First-principles data

r²SCAN gives an In atom (neighbours O at 2.04, 2.17, 2.20 and 2.42 Å; H at 1.79 Å; nearest metal Zn at 3.03 Å; 1.79 Å from the defect) at interstitial H (charge -1; as H on metal; nearest metals In at 1.8 Å, In at 2.8 Å, Ga at 3.0 Å, Zn at 3.2 Å and In at 3.3 Å) in amorphous InGaZnO4 of low density (5.24 g/cm³) (remark: such values missed their lab check, which had only other elements; a learned potential made the glass; usually not the lowest form at this charge; includes a lasting rearrangement of the glass) a ¹¹⁵In NMR quadrupolar coupling parameter C_Q of -441 MHz and an EFG asymmetry parameter η of 0.26.